Simulation summary

Within BEEF-vdW, the H interstitial in LiTiPd (space group #129) is found to have a binding energy of one added H atom of 0.44 eV, a volume that one added H atom takes up of 1.2 Å³ and a change of the cell's net moment with one H atom added of 0.00 μB. Y2RuRh (space group #225) was studied in r²SCAN, where its shear modulus equals 51 GPa and its Young's modulus equals 133 GPa. Within r2SCAN+U+rVV10, AgNi2CoO6 (space group C2/m) is found to have a volume of 11.1 Å³/atom. Within r²SCAN, Sr4GeSi3O8(OH)8 (space group #5) is found to have a volume of 11.0 Å³/atom.